Computed values

MgNb<sub>2</sub>O<sub>4</sub> in Pnnm was studied in r2SCAN, where its theoretical minimum direct band gap equals 1.68 eV.